{"formula": "sodium lithium cobalt fluoride Na4LiCoF8", "sg": "Cmmm", "xc": "r²SCAN+U", "mh* along a [m_0]": 25}
{"formula": "barium calcium cadmium arsenide BaCaCdAs2", "sg": "Cmc21", "xc": "r²SCAN+rVV10", "hole mass parallel to the c-axis [m_0]": 0.32, "mh* along a [m_0]": 0.51, "effective hole mass parallel to b [m_0]": 0.88}
{"formula": "chromium vanadium fluoride CrVF5", "sg": "C2/c", "xc": "r²SCAN+U", "hole mass parallel to the c-axis [m_0]": 2.7, "effective hole mass parallel to b [m_0]": 18}
{"formula": "thallium actinium oxide TlAcO3", "sg": "P21/m", "xc": "r²SCAN", "effective hole mass parallel to b [m_0]": 1.8, "effective mass of holes at 2° to the ab-plane normal [m_0]": 2.4, "hole band mass in a direction inclined at 2° to [100] [m_0]": 16}